DFT results

r2SCAN+U predicts that FeThF₆ (I4/mmm, tetragonal) has an effective mass of conduction electrons within the a–b plane of 3.1 m_e and an electron m* (∥ c) of 3.0 m_e.